DFT results

compound  space group  theory  ΔHf [eV atom⁻¹]
intermetallic AgAu4  Immm, orthorhombic  r2SCAN  -0.04